First-principles data

crystal & symmetry & system & functional & remark & result \\
\hline
clean Ru(0001) & - & ordered monolayer of the phosphonic acid C12H11O3P (R-PO(OH)2 → RPO3H* + ½ H2, R = biphenyl-4-yl), areal density 3.97 nm⁻², 2-molecule supercell & BEEF-vdW on rev-vdW-DF2 geometries & this kind of calculation missed its lab check; such changes were mostly too negative & coating-induced work function change -2.24 eV \\
gas-phase dissociative electron attachment e⁻ + Cr(CO)5(CNMe) → Cr(CO)4(CNMe)⁻ + CO & - & CNMe: methyl isocyanide & r2SCAN-D4//ωB97X-D3(BJ) & not checked against measurements; the double hybrid and the other functionals disagree & 0 K thermochemical limit for the reaction -0.01 eV \\
wurtzite GaN & P63mc & Ag on Ga's site, charge +1, spin 3/2, about C3v symmetry, nucleus: Ga with 4 N at 1.93 to 1.96 Å, 3.24 Å from the atom with the most spin, mean of 3 alike & hybrid DFT (HSE06) & the isotropic part lacks core polarization & ⁶⁹Ga isotropic hyperfine coupling -22.5 MHz; b(⁶⁹Ga) (axial hf term, A∥ = a + 2b) 0.78 MHz \\
Mo₃Al & #223 & one Ar atom captured by the Al monovacancy, argon with 12 Mo in its first coordination shell & r2SCAN+rVV10 on rescaled r2SCAN geometries & not checked against measurements & interstitial Ar–vacancy binding energy without zero-point correction (positive = attractive) 6.32 eV; Eb(Ar–vacancy) for interstitial Ar (positive = bound, incl. r²SCAN ZPE) 6.35 eV \\
amorphous In-Zn oxide (In:Zn = 2:1) & - & O atom (bonded to 3 In; 2.50 Å from the defect) at interstitial H (charge +1; as a hydroxyl; nearest metals In at 2.6 Å, In at 2.6 Å, In at 2.6 Å, In at 2.7 Å and Zn at 2.8 Å) & DFT (r2SCAN) & such values missed their lab check; a learned potential made the glass; includes a lasting rearrangement of the glass & NQCC C_Q for ¹⁷O 4.98 MHz; quadrupolar asymmetry parameter ηQ 0.46 \\
m-zirconium dioxide & - & (Si_Zr + V_O) complex, charge -1, spin 1/2, on the O site with 3 Zr at a mean 2.09 Å, about C1 symmetry, nucleus: Zr with 7 O at 2.04 to 2.29 Å, 3.41 Å from the atom with the most spin & DD-PBE0 on HSE06 geometries & the isotropic part is numerically unsure by about 3 MHz; the isotropic part lacks core polarization & isotropic component of the ⁹¹Zr hyperfine tensor -9.11 MHz \\
Si(110):H (1 H per top Si) & - & etch step (*Si)Si(OH)3 + HF(g) → *SiH + SiF(OH)3(g) (HF breaking the last Si-Si back bond; once the site has reacted with 2 H2O), simulation box with 1.25 nm² in-plane area & r2SCAN+rVV10 & its k-points omit Γ, so the gap may be too wide; may include the relief of strain in an etched pit & computed thin-slab band gap including surface states after the reaction step and removal of any gaseous product 2.12 eV \\
hafnon (hafnium orthosilicate) & - & Cu_Hf, charge -2, spin 1/2, about C2v symmetry, nucleus: Si with 4 O at 1.62 to 1.64 Å, 3.51 Å from the atom with the most spin, mean of 2 alike & DD-PBE0 on HSE06 geometries & the isotropic part lacks core polarization & isotropic hyperfine constant a(²⁹Si) -8.42 MHz; axial component b of the ²⁹Si hyperfine tensor (A∥ = a + 2b) -1.15 MHz \\